BEEF-vdW on rescaled rev-vdW-DF2 geometries run on interstitial carbon in the subsurface region of TiN(100), 1.4 C/nm², most stable site at depth ≤ 2.15 Å (remark: the same calculation in rev-vdW-DF2 missed its lab check on pure metals; a host atom moved far off its site; reference state: run without spin, though it may be magnetic) finished: energy relative to adsorbed C = -0.77 eV